First-principles data

crystal & case & theory & remark & Hf-H bond distance [Å] & shortest Hf–O bond length [Å] & max. Hf-O bond distance [Å] \\
\hline
bare (-111) surface of monoclinic HfO$_{2}$ & surface Hf atom (bonded to H and 6 O; 0.8 Å below the adsorbate-free surface's top heavy atom) beside reacted SiH4 (split into SiH3 (on O) and H (on Hf)), areal coverage of 0.76 per square nanometer & r2SCAN+rVV10 & other products may be lower & 1.87 & 2.09 & 2.32 \\